## corundum-type Ga2O3, interstitial Ag
r²SCAN with HSE06 band edges results
remark: a lower state may be missing
zero phonon line (electron capture at charge +2): 2.65 eV
relaxation energy (electron capture at charge +2): 1.06 eV
mean phonon energy (electron capture at charge +2): 69 meV
lower bound on the Huang Rhys factor (electron capture at charge +2): 15.3
classical barrier to nonradiative capture (electron capture at charge +2): 0.60 eV
emission width at 300 K (electron capture at charge +2): 0.68 eV

## amorphous Ga-Zn mixed oxide with a molar Ga-to-Zn ratio of 1:1, Zn atom (bonded to 4 O; 3.60 Å from the defect) at interstitial H (charge +1; as a hydroxyl; nearest metals Ga at 2.4 Å, Zn at 2.6 Å, Ga at 2.7 Å, Zn at 2.9 Å and Ga at 3.1 Å)
r²SCAN results
remark: not checked against measurements; a learned potential made the glass; without the cell's charged background, about 0.2 eV higher per unit of positive charge; with the core hole its sign may differ
initial-state Zn 1s binding-energy shift (relative to its element's mean in the defect-free film): 0.06 eV
initial-state Zn 1s binding-energy shift (relative to the same atom without the defect): -0.11 eV

## gaseous Co(MeCp)(C4H6)⁻, doublet, rearranged, anion of: (butadiene)(methylcyclopentadienyl)cobalt
B2GP-PLYP-D3(BJ)//ωB97X-D3(BJ) results
remark: a ground state's spin is unsure; spin-contaminated
electronic energy of the quartet relative to the doublet: 0.61 eV

## wurtzite GaN (P63mc), In on Ga's site next to Li on Ga's site, charge 0, spin 1, about C1 symmetry, nucleus: In with 4 N at 2.09 to 2.12 Å, part of the defect, 3.81 Å from the atom with the most spin
HSE results
quadrupole coupling eQVzz/h of ¹¹⁵In: -81.7 MHz
field-gradient asymmetry η: 0.41
net spin on the atom (in its Voronoi cell): 0.001 electrons
net s spin on the atom (in its PAW sphere): -0.001 electrons
net p spin on the atom (in its PAW sphere): 0.002 electrons
net d spin on the atom (in its PAW sphere): 0.002 electrons

## amorphous In-Zn mixed oxide with a molar In-to-Zn ratio of 1:2, Zn atom (bonded to 4 O; 2.78 Å from the defect) at interstitial H (charge -1; as H on metal; nearest metals Zn at 1.8 Å, In at 2.0 Å, Zn at 2.8 Å, Zn at 3.0 Å and In at 3.0 Å)
HSE06 on r²SCAN geometries results
remark: such values missed their lab check; a learned potential made the glass; usually not the lowest form at this charge
quadrupole coupling C_Q of ⁶⁷Zn: 16.1 MHz

## SiO2 (amorphous, surface OH: 4.1 nm⁻²), those unreacted O-H bonds that were held in place (4 per cell) around the step O-H* + SiHCl3 → O-SiHCl2* + HCl, slab model with a cell area of 1.5 nm²
finite-field PBEsol results
remark: not checked against measurements; one small patch, and a learned potential made the glass; each bond is taken as a local mode
summed infrared intensity of their stretches (before the step, field normal to the surface): 33 km/mol

## Ba-doped Sr4Ti3O10 (Ruddlesden-Popper phase, 2 Sr replaced per 2 formula units), lowest arrangement found, stress-free, space group Cm, the ideal Ruddlesden-Popper cell's axes a ≤ b
PBEsol on r²SCAN+rVV10 geometries results
remark: not checked against measurements
mean Born effective charge of Sr along a: 2.43 e
mean Born effective charge of Sr along b: 2.43 e
mean Born effective charge of Sr along c: 2.83 e
mean Born effective charge of Ba along a: 2.82 e
mean Born effective charge of Ba along b: 2.82 e
mean Born effective charge of Ba along c: 2.38 e

## monoclinic HfO2, W at the Hf position neighboring a vacancy on the Hf sublattice, charge -1, spin 1/2, about C1 symmetry, nucleus: Hf with 7 O at 2.05 to 2.26 Å, 3.63 Å from the atom with the most spin
PBEsol on HSE06 geometries results
remark: this charge is never the stable one
net spin on the atom (in its Voronoi cell): 0.000 electrons

## thermal ALD of CuAl2 on Al/Cu-terminated θ-CuAl2(101) from [Cu(Me-amd)]2, then AlI3, then H2, doses: 10 Pa for 2 s then 100 Pa for 10 s then 100 Pa for 10 s, with 5 s purges, Me-amd: N,N'-dimethylacetamidinate
a mean-field microkinetic model on optB88-vdW//rev-vdW-DF2 (worse than guessing on published processes) results
remark: this model missed its lab check; growth from the precursor alone may be false; the precursor already loosens a ligand as it lands; the model has no sink for the precursor's carbon, so any that stays limits growth; saturation is unsure, as dense layers rebuild the surface; no growth of CuAl2, with solid C favoured; that may be false, as this functional puts deposition too far uphill
net Al growth per cycle (100 °C): 0.00 atoms/nm²
net Cu growth per cycle (100 °C): 0.022 atoms/nm²

## amorphous In-Ga mixed oxide with a molar In-to-Ga ratio of 1:2, O atom (bonded to 1 In and 3 Ga at 1.94 to 2.23 Å), quenched structure 3, no defects
r²SCAN with semicore states results
remark: such values missed their lab check; a learned potential made the glass
quadrupole coupling C_Q of ¹⁷O: 1.46 MHz

## wz-GaN:Be,Ti with 16.7% Be and 16.7% Ti as percentages of all cation sites, zero stress, single Ga32Be8Ti8N48 SQS, homogeneous polarization switching via the nonpolar h-BN-like phase
r²SCAN+rVV10 results
volume per cation site (at the transition state): 21.27 Å³
c/a ratio (at the transition state): 1.428
calculated band gap (at the transition state): 1.0 eV

## Al3Sc (Pm-3m), K migration by the vacancy mechanism, on Al's site, paired with a vacancy of Al, rich limits set by the pure elements or spontaneous vacancies, ignoring other compounds
r²SCAN results
remark: this method missed its lab check; diffusion in real samples may be far faster
activation energy of diffusion with equilibrium vacancies (Al-rich): 2.43 eV
activation energy of diffusion with equilibrium vacancies (Sc-rich): 1.77 eV

## Ta(110) with a terrace Cl coverage of 0.8 nm⁻², etch step *Ta + *Cl → TaCl(g) (the Ta is an adatom, and takes Cl from the terrace), in-plane supercell area: 1.23 nm2
r²SCAN+rVV10 results
remark: the open-shell product is less sure
zero-point correction to the reaction energy (to the separated products): -0.05 eV

## argutite (GeO2), Tc at the Ge position, charge +1, spin 1, about C2h symmetry, nucleus: Tc with 6 O at 1.91 to 1.94 Å, part of the defect and with the most spin
HSE results
remark: not checked against measurements; the ground state is unsure
quadrupole coupling eQVzz/h of ⁹⁹Tc: 57.2 MHz
field-gradient asymmetry η: 0.50

## amorphous In-Zn oxide (In:Zn = 1:5), O atom (bonded to 4 Zn; 2.85 Å from the defect) at an O vacancy holding two H (charge 0; as two H on metals; the missing O was bonded to 2 In and 2 Zn; nearest metals Zn at 2.1 Å, Zn at 2.1 Å, In at 2.2 Å, In at 2.8 Å and Zn at 3.2 Å)
r²SCAN results
remark: not checked against measurements; a learned potential made the glass; with the core hole its sign may differ
initial-state O 1s binding-energy shift (relative to its element's mean in the defect-free film): 0.00 eV
initial-state O 1s binding-energy shift (relative to the same atom without the defect): 0.01 eV

## unpassivated NiO(100) surface, ligand transfer O* + SOCl2 → O-SOCl* + Cl*, which hands Cl to a top Ni atom (originally bonded to 5 O), in-plane supercell area: 1.38 nm2
rev-vdW-DF2//r²SCAN+rVV10 results
remark: not checked against measurements; a higher saddle may lie on the way; the saddle covers only a later part of the step; the saddle covers only part of the step; the saddle may be that of another motion
reverse barrier: 0.07 eV

## amorphous In-Ga-Zn-O (In:Ga:Zn = 1:3:6), O atom (bonded to 1 Ga and 3 Zn; 2.91 Å from the defect) at an O vacancy (charge +2; the missing O was bonded to 1 Ga and 3 Zn; nearest metals Ga at 2.0 Å, Zn at 2.1 Å, Zn at 2.7 Å, Zn at 2.8 Å and Ga at 3.4 Å)
r²SCAN results
remark: such values missed their lab check; a learned potential made the glass
quadrupole coupling C_Q of ¹⁷O: -2.55 MHz
field-gradient asymmetry η: 0.33

## H interstitial in amorphous In-W-O (In:W = 5:1), 165-atom model no. 5, EF = E_CBM, chemical potential from ½H2
r²SCAN results
remark: a learned potential made the glass; the activation energy is too high, to judge by measurements on In-Ga-Zn oxides
lowest formation energy plus long-range migration barrier (charge +1): 0.20 eV

## C on Si's site near the interface of nitrided SiO2 on the polar faces of 4H-SiC, 0.9 Å into the amorphous SiO2 from interface 2, the C face, (000-1), of 4H-SiC against nitrided SiO2, at a site bonded to 1 C + 3 O
HSE results
remark: one site in one model; includes a wider rearrangement of the stack; not converged with the cell's size; its depth differs with its charge; this method missed its lab check
effective correlation energy U (charge +1): -0.67 eV

## low-density amorphous InGaZnO4 (5.53 g/cm³), O atom (neighbours Ga at 1.86 Å (which has 4 O), In at 2.10 Å (4 O), In at 2.12 Å (5 O); 2.66 Å from the defect) at an O vacancy holding one H (charge 0; as H on metal; the missing O was bonded to 1 In, 1 Ga and 1 Zn; nearest metals Ga at 1.7 Å, Zn at 2.2 Å, In at 2.3 Å, Ga at 2.8 Å and Ga at 3.3 Å)
LAK on r²SCAN geometries results
remark: a learned potential made the glass; it may ionize in a larger cell; this form is never the stable one in HSE06
net s spin on the atom (in its PAW sphere): 0.008 electrons
net p spin on the atom (in its PAW sphere): 0.060 electrons

## tetragonal BaO3Ti (P4mm), Pd at the Ti position
DD-RSH-CAM results
remark: the perfect host is probably unstable at 0 K; a further charge may be stable
highest stable charge: 0.00 e

## a 6-atom Zn cluster on bare cubic TaN(100), distorted, lowest heaped or upright form
GGA-PBEsol results
remark: a soft, vacancy-free slab, unlike the real crystal
shortest Zn-Zn distance within the cluster: 2.46 Å
shortest distance to a surface N atom: 2.13 Å
net Bader charge on the cluster: -0.20 e
net Hirshfeld spin moment on the cluster: 0.0 μB
adhesion energy against the free cluster frozen in this shape (positive if bound): 4.56 eV

## clean (0001) surface of cobalt, Cl atom (bonded to 3 Co of the surface) of the adsorbed product of the step MoO2Cl2 → MoO2Cl* + Cl*, surface coverage 1.19 nm⁻²
r²SCAN+rVV10 results
remark: the product may have lower forms
shortest bond length Cl-Co (to the surface): 2.33 Å
longest bond length Cl-Co (to the surface): 2.35 Å
height above the adsorbate-free surface's top heavy atom: 1.9 Å

## AlTi (P4/mmm), interstitial Br, at 1 bar Br2, assuming no compound formation
r²SCAN+rVV10 on rescaled r²SCAN geometries results
remark: not checked against measurements; run without spin, though r2SCAN would give the crystal moments
log10 of the solubility in Br atoms per host atom (100 °C): -56.4
log10 of the solubility in Br atoms per host atom (400 °C): -33.5
log10 of the solubility in Br atoms per host atom (800 °C): -22.9

## amorphous In-Zn oxide (In:Zn = 1:3), H atom (of a hydroxyl; nearest O at 1.006 and 1.62 Å; its O has Zn at 2.00 Å (which has 4 O), Zn at 2.01 Å (4 O), In at 2.24 Å (3 O)) at interstitial H (charge -1; as a hydroxyl; nearest metals Zn at 2.3 Å, Zn at 2.4 Å, Zn at 2.4 Å, In at 2.7 Å and Zn at 2.8 Å)
HSE06 on r²SCAN geometries results
remark: such values missed their lab check, which had only other elements; a learned potential made the glass; it may ionize in a larger cell; metals trap two of the electrons, and in HSE06 such forms are almost never as stable as charge +1; includes a lasting rearrangement of the glass
quadrupole coupling C_Q of ²H: 0.176 MHz
field-gradient asymmetry η: 0.04

## Cu at the Σ3 (111)[1-10] symmetric tilt grain boundary in bcc W, interstitial, 5.75 solute atoms per nm²
PBEsol + Landauer transport results
remark: the same calculation in r2SCAN missed its lab check on pure metals' clean boundaries; may not be converged
specific resistance added to the clean boundary's: -0.46 fΩ m²
specific resistance: 0.952 fΩ m²
mean electron reflection probability: 46.9 %
Landauer conductance per area: 0.4930 ×10¹⁵ S/m²

## amorphous In-Ga mixed oxide with a molar In-to-Ga ratio of 3:1, O atom (of a hydroxyl; neighbours In at 2.24 Å (which has 6 O), In at 2.40 Å (6 O), In at 2.47 Å (6 O); H at 0.977 Å; 0.98 Å from the defect) at interstitial H (charge +1; as a hydroxyl; nearest metals In at 2.4 Å, In at 2.6 Å, In at 2.6 Å, In at 2.8 Å and In at 2.9 Å)
LAK with a full core hole on r²SCAN geometries results
remark: such values missed their lab check; a learned potential made the glass
shift of the onset of the O K-edge absorption (relative to the same atom without the defect): 1.81 eV
shift of the centroid of the O K-edge absorption (relative to the same atom without the defect): 0.89 eV

## SiHCl2 on the Ni/Si-terminated (111) surface of NiSi at an initial CO coverage of 8.6 nm⁻², periodic surface cell of 1.16 square nanometres
rev-vdW-DF2 results
remark: the layer rearranges into a higher form than its reference, and a lower one may exist
shortest bond from adsorbate Si to surface Si: 2.38 Å
Cl-Si bond length within the adsorbate: 2.06 Å
Si-H bond length within the adsorbate: 1.48 Å

## 4H-CSi, Cl at the C position neighboring Sc at the Si position, 4H polytype, charge -1, spin 1/2, on the hexagonal site of C and the quasi-cubic site of Si, about C1 symmetry, nucleus: C with 4 Si at 1.88 to 1.89 Å, 4.38 Å from the atom with the most spin
HSE results
principal ¹³C hyperfine value (smallest in size): 22.3 MHz
principal ¹³C hyperfine value (middle in size): 22.4 MHz
principal ¹³C hyperfine value (largest in size): 26.6 MHz
core-polarization part of the isotropic ¹³C hyperfine coupling: -0.91 MHz

## amorphous In-Ga-Zn oxide (In:Ga:Zn = 1:2:1), In atom (bonded to 5 O; 3.45 Å from the defect) at an O vacancy (charge +2; the missing O was bonded to 1 In and 2 Ga; nearest metals In at 2.4 Å, Ga at 2.4 Å, Zn at 2.7 Å, Zn at 2.8 Å and Zn at 3.0 Å)
HSE06 on r²SCAN geometries results
remark: such values missed their lab check, which had only other elements; a learned potential made the glass
quadrupole coupling C_Q of ¹¹⁵In: -253 MHz

## slab model of the monoclinic HfO2 (-111) surface (P21/c, free-standing, 6 cation layers), with 2 H2O taken up on each face, doped with 1 Al for Hf and 1 interstitial H per 44 Å² cell, dopants in the second cation layer
r²SCAN+rVV10 results
remark: not checked against measurements
mean effective coordination number of Al: 6.0
mean bond length of Al: 1.951 Å
mean Bader charge of Al: 2.53 e
shortest distance from Al to H: 2.12 Å
mean change in the bond vectors far from the dopants: 0.00 Å

## Al4AsSb3 (P-43m), Ga at the Al position, ordered phase of the alloy, optimal growth conditions for incorporation, chemical potentials of 0 eV (Ga) and -0.06 eV (Al) relative to their elemental references
r²SCAN+rVV10 with HSE06 band edges results
remark: not checked against measurements
formation energy with Fermi level at valence band top (charge 0): 0.09 eV
formation energy with Fermi level in mid gap: 0.09 eV